Computed values

Within DFT (r2SCAN), intermetallic TiIrPd in Cmcm is found to have a nearest neighbours (Ti–Pd) of 2.64 Å and a nearest neighbours (Ti–Ir) of 2.69 Å.
Within r²SCAN+rVV10, intermetallic Ba$_{3}$Rh in C2/m is found to have a nearest neighbours (Ba–Rh) of 3.02 Å.
Within DFT (r2SCAN), intermetallic Ta$_{3}$VW$_{4}$ in P4/mmm is found to have a nearest neighbours (V–W) of 2.70 Å and a nearest neighbours (Ta–W) of 2.78 Å.
Within DFT (r2SCAN), the potassium ytterbium niobium chloride K$_{2}$YbNb$_{6}$Cl$_{18}$ in R$\bar{3}$ is found to have a nearest neighbours (Nb–Cl) of 2.46 Å, a nearest neighbours (Yb–Cl) of 2.72 Å and a nearest neighbours (K–Cl) of 3.43 Å.
Ca2RhIr3Sb4 in P-4m2 was studied in DFT (r2SCAN), where its nearest neighbours (Ir–Sb) equals 2.58 Å, its nearest neighbours (Rh–Sb) equals 2.64 Å and its nearest neighbours (Ca–Sb) equals 3.40 Å.
intermetallic Y$_{2}$RhIrAl in Imm2 was studied in DFT (r2SCAN), where its nearest neighbours (Ir–Al) equals 2.52 Å, its nearest neighbours (Rh–Al) equals 2.53 Å and its nearest neighbours (Y–Rh) equals 2.95 Å.
the neodymium titanium oxide Nd$_{2}$Ti$_{4}$O$_{11}$ in C2/c was studied in DFT (r2SCAN), where its nearest neighbours (Ti–O) equals 1.75 Å and its nearest neighbours (Nd–O) equals 2.37 Å.
Gd$_{3}$Cu$_{2}$CmO$_{8}$ in P4mm was studied in r²SCAN+U, where its nearest neighbours (Cu–O) equals 1.95 Å, its nearest neighbours (Gd–O) equals 2.28 Å and its nearest neighbours (Cm–O) equals 2.31 Å.
intermetallic Mg$_{8}$RhBi$_{2}$ in C2/m was studied in DFT (r2SCAN), where its nearest neighbours (Mg–Rh) equals 2.76 Å, its nearest neighbours (Mg–Mg) equals 2.82 Å and its nearest neighbours (Mg–Bi) equals 2.92 Å.
Within r²SCAN+U, Cu3ZnCr4O12 in Im-3 is found to have a nearest neighbours (Cu–O) of 1.86 Å, a nearest neighbours (Cr–O) of 1.93 Å and a nearest neighbours (Zn–O) of 2.54 Å.
intermetallic Ba$_{4}$Pt$_{2}$Au$_{5}$ in P2/m was studied in DFT (r2SCAN), where its nearest neighbours (Pt–Pt) equals 2.65 Å, its nearest neighbours (Pt–Au) equals 2.71 Å, its nearest neighbours (Au–Au) equals 2.76 Å, its nearest neighbours (Ba–Pt) equals 3.21 Å and its nearest neighbours (Ba–Au) equals 3.33 Å.
Within DFT (r2SCAN), intermetallic Mg$_{2}$CrGa$_{3}$ in Cmcm is found to have a nearest neighbours (Cr–Ga) of 2.56 Å and a nearest neighbours (Mg–Ga) of 2.91 Å.